Computed values

PET-OMat-S (machine-learned potential) predicts that Mg6Sb3As (R-3m) (remark: doubtful: the cell and its end members may not have kept one structure) has an energy of mixing from Mg3As2 and Mg3Sb2 in the Pn-3m structure of 0.770 meV/atom.

r2SCAN gives As1 Mg3 Sb1 (Cmme, #67) (remark: doubtful: the cell and its end members may not have kept one structure) an energy of mixing from Mg3As2 and Mg3Sb2 in the Pn-3m structure of 7.648 meV/atom.